Calculated properties

We ran DD-PBE0 on HSE06 geometries on As on Ga's site next to Ga on As's site in zinc-blende GaAs (F-43m) (charge -1, spin 1/2, about C3v symmetry, nucleus: As with 1 Ga at 2.49 Å and 3 As at 2.52 to 2.53 Å, part of the defect, 2.52 Å from the atom with the most spin) (remark: this charge is never the stable one) and found that its ⁷⁵As nuclear quadrupole coupling constant is -166 MHz and its integrated spin magnetization in the atom's Voronoi volume is 0.148 electrons.